RbVMoO6 (P1) by r2SCAN meta-GGA => electronic contribution to the dielectric constant 4.73, lowest optical phonon frequency 34 1/cm, highest zone-centre vibrational frequency including the LO shift 967 1/cm, max. principal BEC of Mo 10.67 e, largest principal refractive index 2.26
RhAsS (Pca21) by r2SCAN meta-GGA => electronic contribution to the dielectric constant 16.35, min ω_opt(Γ) 146 1/cm, highest zone-centre vibrational frequency including the LO shift 386 1/cm, 1/ε∞ − 1/ε_0 0.0102